Computed values

Within SevenNet-l3i5+D3(BJ) (machine-learned potential), Al4As3Sb (Cm, monoclinic) (+0.5% (010) biaxial strain) is found to have an average volume per atom of 24.7 Å³ per atom.